Compound; System; Method; Remark; Result
the gas-phase reaction PEt3 → PEt2 + Et; -; a collision-limit estimate on ωB97M(2)//PBE0-D3(BJ); not checked against measurements; "log10 of an upper bound on the high-pressure rate constant in s⁻¹ (200 °C) -13.2; log10 of an upper bound on the high-pressure rate constant in s⁻¹ (300 °C) -7.4; log10 of an upper bound on the high-pressure rate constant in s⁻¹ (400 °C) -3.3"
interstitial Ru atom in OSG (SiCOH) with two methyl groups per three Si atoms; charge: 0, configurational average over supercells; r²SCAN+rVV10 on r²SCAN geometries; "not checked against measurements; the glass is a bond-switching model; a saddle is unconfirmed; a lower path may be missing; an electronic state is unsure"; barrier to migrate 10 Å from its lowest site 3.36 eV
F-covered α-cristobalite SiO2(101), 4.9 F per nm²; ligand transfer F* + GeCl4 → Cl* + GeFCl3, which hands Cl to a top Si atom (originally bonded to 3 O and 1 F), in-plane supercell area: 1.63 nm2; r²SCAN+rVV10; this method missed its lab check on barriers; "activation barrier (from the adsorbed state) 2.06 eV; transition-state energy (relative to the separated reactants) 1.68 eV; reverse barrier (from the adsorbed products) 1.36 eV; overall barrier (largest rise from any state to a later one, desorption included) 2.06 eV"
(Zn, F) co-doped anatase TiO2 (1 Zn_Ti + 2 F_O in 8 f.u.); lowest-energy configuration found, relaxed to zero stress, space group P-42m, parent anatase axes with a ≤ b; GGA-PBEsol; the same calculation in PBEsol on the r2SCAN+rVV10 structure missed its lab check; "optical permittivity along a 5.88; optical permittivity along b 5.88; optical permittivity along c 5.83"
reaction Mo(PhEt)2* → Mo(cyclo[C(CHCH3)CHCHCHCHCH])(PhEt)* + H* on Mo(110) precovered with 0.6 PhEt per nm²; 1.75 nm² cell, PhEt: ethylbenzene; optB88-vdW//rev-vdW-DF2; "the same calculation in rev-vdW-DF2 missed its lab check on clean surfaces' barriers; any barrier to entering the layer is left out"; energy of the transition state relative to the gas-phase reactant -1.61 eV
Σ17 (223)[1-10] symmetric tilt grain boundary in L12 Al3Sc; -; RPBE; not checked against measurements; work of separation 1.76 J/m²
amorphous HfO2 with 6.7 OH/nm²; "reaction O-H* + HfCp2Cl2 → O-Hf(C5H5)2Cl* + HCl (HfCp2Cl2 = dichlorobis(cyclopentadienyl)hafnium) at a full inhibitor layer of aniline (bound by aniline + OH* → C6H6N* + H2O; 4.2 per nm²), less one molecule per cell,, 1.19 nm² periodic slab model"; optB88-vdW//r²SCAN+rVV10; "not checked against measurements; a surface atom is drawn up, over an unknown barrier; one patch of a glass that a learned potential made"; reaction energy (from the separated reactants to the separated products) 1.20 eV
aqueous-phase deprotonation step [Cu(C6H6O7)(H2O)3] → [Cu(C6H5O7)(H2O)3]⁻ + H⁺; ligand, in any protonation state: citrate; LC-ωPBE-D3(BJ)/SMD//B3LYP-D4 with no outer waters and a literature proton hydration energy; "the same calculation in ωB97M-V/SMD missed its lab check; the method's mean absolute error on like measurements is 4.1 log units"; pKa at 25 °C 5.9